Computed values

Vac_{Zr}[0] (15-fold site) in ZnZr3N (Cmcm, No. 63) (30-atom cell) was studied in r2SCAN (remark: doubtful: a label or description may not fit the structure that was computed), where its mean radial displacement of the defect's first coordination shell (positive outward) equals 0.162 Å.
A neutral Rb vacancy in RbCd4P2As (R-3m) (32-atom cell) was studied in r2SCAN, where its mean radial displacement of the defect's first coordination shell (positive outward) equals -0.042 Å and its maximum host-atom displacement Δr_max equals 0.116 Å.
A neutral Sn-on-Hf antisite in Hf2Fe3Sn (P63/mmc) (36-atom cell) was studied in r2SCAN, where its mean radial displacement of the defect's first coordination shell (positive outward) equals 0.008 Å and its maximum host-atom displacement Δr_max equals 0.092 Å.
Vac_{Ca}[0] in ZrY2CaAs4 (P2/m, No. 10) (32-atom cell) was studied in r2SCAN, where its mean radial displacement of the defect's first coordination shell (positive outward) equals -0.048 Å and its maximum host-atom displacement Δr_max equals 0.073 Å.
Vac_{Te}[0] (4-fold site) in AgScTe2 (R3m, No. 160) (28-atom cell) was studied in r2SCAN, where its mean radial displacement of the defect's first coordination shell (positive outward) equals -0.637 Å and its maximum host-atom displacement Δr_max equals 2.716 Å.
Within r2SCAN, Vac_{In}[0] (site 3 of 6) in Ga2In6N5As3 (P3m1, No. 156) (48-atom cell) is found to have a mean radial displacement of the defect's first coordination shell (positive outward) of 0.400 Å and a maximum host-atom displacement Δr_max of 0.408 Å.
Within r2SCAN+rVV10, Se_{Te}[0] in WSeTe (Pmmn, No. 59) (24-atom cell) is found to have a mean radial displacement of the defect's first coordination shell (positive outward) of -0.048 Å and a maximum host-atom displacement Δr_max of 0.057 Å.
Vac_{Ti}[0] in Ti2ScBa3O9 (P-3m1, No. 164) (30-atom cell) was studied in r2SCAN, where its mean radial displacement of the defect's first coordination shell (positive outward) equals 0.305 Å and its maximum host-atom displacement Δr_max equals 0.391 Å.
Vac_{Pd}[0] (next to 2 Fe, 4 Pd and 6 Pt) in Pd5Pt5Fe2 (C2/m, No. 12) (36-atom cell) was studied in r2SCAN, where its mean radial displacement of the defect's first coordination shell (positive outward) equals -0.047 Å and its maximum host-atom displacement Δr_max equals 0.084 Å.
Vac_{Ba}[0] (8-fold site) in CrBa3O5 (I4/mcm, No. 140) (36-atom cell) was studied in r2SCAN, where its mean radial displacement of the defect's first coordination shell (positive outward) equals 0.170 Å and its maximum host-atom displacement Δr_max equals 0.256 Å.
Vac_{Y}[0] (3-fold site) in Y3N2 (R-3m, No. 166) (35-atom cell) was studied in r2SCAN, where its mean radial displacement of the defect's first coordination shell (positive outward) equals 0.202 Å and its maximum host-atom displacement Δr_max equals 0.202 Å.
A neutral Hf-on-Rh antisite in Hf4RhAu (P4/mmm) (24-atom cell) was studied in r2SCAN, where its mean radial displacement of the defect's first coordination shell (positive outward) equals 0.067 Å and its maximum host-atom displacement Δr_max equals 0.067 Å.